According to PBEsol on r2SCAN geometries, Y diffusion by exchange with a vacancy in cubic RhAl (space group #221) (Rh-site species + V_Rh pair, chemical-potential range cut off by elemental precipitation or spontaneous vacancies, stability against other compounds not imposed) (remark: the same calculation in r2SCAN missed its lab check; may not be converged with the cell's size; an upper bound; diffusion in real samples may be far faster) has an activation energy of diffusion with equilibrium vacancies (Rh-rich) of 5.27 eV and an activation energy of diffusion with equilibrium vacancies (Al-rich) of 3.34 eV.